First-principles data

We ran PBEsol on HSE06 geometries on the Ta_Al defect in sapphire (Al2O3) (charge -1, spin 3/2, about C3 symmetry, nucleus: Al with 6 O at 1.87 to 1.99 Å, 2.69 Å from the atom with the most spin) and found that its quadrupole coupling eQVzz/h of ²⁷Al is 1.51 MHz and its net spin on the atom (in its Voronoi cell) is 0.024 electrons. When Zn_Al-V_Al in wurtzite AlN (space group P6_3mc) (charge 0, spin 1, about Cs symmetry, nucleus: Al with 4 N at 1.84 to 1.89 Å, 1.89 Å from the atom with the most spin, mean of 2 alike) is calculated with r2SCAN on HSE06 geometries (remark: the ground state is unsure; may be spin-contaminated), the quadrupole coupling eQVzz/h of ²⁷Al is 4.34 MHz and the net spin on the atom (in its Voronoi cell) is -0.002 electrons.